crystal  space group  case  functional  remark  result  measured
RuNiGe2  Pmn21  at 15 GPa  DFT (PBEsol)  -  volume per atom 13 Å³ per atom  -
AlTaSe2Te2  -  ultrathin sheet, uniaxial Δa/a0 = +3% at fixed transverse dimensions, with a the shortest lattice vector  DFT (PBE)  doubtful: the gap is so narrow that the bands may be crossed or inverted  calculated electronic band gap 0.1 eV  -
ordered Sn0.25Si0.25Ge0.5  Pmm2, orthorhombic  (010) biaxial strain, ε = -3%  PET-OMAD-S (machine-learned potential)  -  E_strain 16.76 meV/atom; average in-plane normal stress (+ tensile, − compressive) -3.540 GPa  -
Co2IrAl  Immm, orthorhombic  -  PET-OMat-S (machine-learned potential)  -  minimum optical phonon frequency ω_min at the Γ point (imaginary modes negative) 46.10 cm^-1  -
InGaAlP3  Imm2, orthorhombic  -  revPBE  -  directionally averaged hole effective mass (harmonic mean) 0.226 mₑ  -
KMo2AgC2  P-6m2, hexagonal  -  PW91  -  E_form 0.5 eV/atom  -
Sr6N2PSb  P4/mmm  -  PET-OMat-S (machine-learned potential)  -  bulk elastic modulus 47 GPa  -
InGa3TeSe3  P3m1  -1.5% biaxial strain in the (0001) plane  PBE0  -  calculated electronic band gap 2.1 eV  -
Ce2Zn17  R-3m, rhombohedral  -  r2SCAN meta-GGA  doubtful  electronic density of states near the Fermi level (within about 0.4 eV) 0.632 states/eV per atom; spin polarization near EF 54.66 %  -
HfGeO4  P2_12_12, orthorhombic  -  DFT-LDA  -  calculated Eg (direct) 3.047 eV  -
IrO2  P42/mnm  -  r2SCAN meta-GGA  -  minimum optical phonon frequency ω_min at the Γ point (imaginary modes negative) 173.0 cm^-1  -
HfSn3Se8  -  ultrathin sheet  DFT-LDA  -  work function φ 6.0 eV  -
FeCoPt  C2/m, monoclinic  (100) biaxial strain, ε = +3%  DFT (PBEsol)  -  magnetization M 1.6 μB per atom  -
Sc2AlN3  Immm, orthorhombic  (001) biaxial strain, ε = -1.5%  r2SCAN meta-GGA  -  directionally averaged hole effective mass (harmonic mean) 0.402 mₑ; E_strain 8.177 meV/atom; average in-plane normal stress (+ tensile, − compressive) -8.179 GPa  -
CuInTe2  R3m, rhombohedral  -  DFT (PBEsol)  -  volumetric mass density 6.136 g cm⁻³; mean nearest-neighbor separation 2.615 Å; cell parameter a 4.347 Å; length of lattice vector c 21.51 Å; average In-site bond length (4 nearest neighbors) 2.822 Å  CuInTe2 (chalcopyrite, I-42d): density 6.1 g/cm³
Ru4RhCoAl6  P4mm  +1.5% biaxial strain in the (001) plane  DFT (PBEsol)  -  electronic density of states near the Fermi level (within about 0.4 eV) 0.569 states/eV per atom; E_strain 6.574 meV/atom; average in-plane normal stress (+ tensile, − compressive) 5.438 GPa  -